Simulation summary

Compound, Symmetry, Functional, Remark, Heat of formation [eV atom⁻¹]
AuAgTi, "I4mm, No. 107", HSE06, doubtful: it includes the strain energy of another functional's geometry, -0.21
Sn₂CaSr₅O₂, "I4/mmm, No. 139", MACE-MPA-0 (machine-learned potential), -, -1.58
Cu₄ZrMg₃, "Im3̄m, No. 229", PET-OMat-S (machine-learned potential), -, -0.03
Zn₃MgO₄, "P4̄3m, No. 215", PBEsol, -, -1.76
TaV3CN3, P4mm, HSE06, -, -0.87
Al4N2PAs, Cm, HSE06, -, -0.64
WGe2, P6222, LDA, doubtful: it includes the strain energy of another functional's geometry, 0.05
GaAgCoSe₂S, "P1, No. 1", r2SCAN, not the ground state, -0.49
SrPbF6, Fm-3m, r2SCAN, -, -2.91
Sn₂GeC₉, "P3m1, No. 156", HSE06, -, 1.04
HfTl₂Br₂I₄, "C2/m, No. 12", LAK, doubtful: it includes the strain energy of another functional's geometry, -1.30
ZnCd₃Te₄, "P4̄m2, No. 115", r2SCAN, -, -0.56
Sn₂Cs₂O₃, "R3̄m, No. 166", PBEsol, -, -1.49
Au2CuAl, Cmmm, LDA, doubtful: it includes the strain energy of another functional's geometry, -0.28
TiSHI, R3m, r²SCAN+D3(BJ), -, -0.98
SnGe2Te3, Cm, PBEsol, -, -0.15
In₄As₃Sb, "Pmm2, No. 25", LDA, -, -0.17
V₂Ti₂N₃, "C2/m, No. 12", MACE-MPA-0 (machine-learned potential), -, -1.34
Pt₂Ru, "I4/mmm, No. 139", PET-OMAD-S (machine-learned potential), -, 0.18
TiW₄Ta, "Cmm2, No. 35", r2SCAN, -, 0.00
AlGaPN, "Pmm2, No. 25", r2SCAN, -, -0.60
Ir₂MoTa, "Cmmm, No. 65", HSE06, doubtful: it includes the strain energy of another functional's geometry, -0.53
Sc₃YC₂Te₂, "P3m1, No. 156", SCAN+rVV10, doubtful: it includes the strain energy of another functional's geometry, -1.02
HfRuNiZn, Pmmm, HSE06, doubtful: it includes the strain energy of another functional's geometry, -0.51
SnZnAu₂S₃Te, "Cm, No. 8", PET-MAD-S 1.6 (machine-learned potential), -, -0.31
Zn₄MgSTe₄, "I4̄, No. 82", MACE-MPA-0 (machine-learned potential), -, -0.61
TaLa₂NaS₄O₂, "P1, No. 1", MACE-MPA-0+D3(BJ) (machine-learned potential), doubtful, -2.27
RuTiNbC, "P6̄m2, No. 187", r²SCAN+SOC, -, -0.57
Al6AsP3Sb2, P1, PET-MAD-S 1.6+D3(BJ) (machine-learned potential), -, -0.48
ZnPdMg₅, "P4/mmm, No. 123", r2SCAN, -, -0.22
LuNaPo₂, "R3̄m, No. 166", r²SCAN+D3(BJ)-ATM+SOC, -, -1.10
Y₃ZnN, "Pmmm, No. 47", r2SCAN, -, -0.82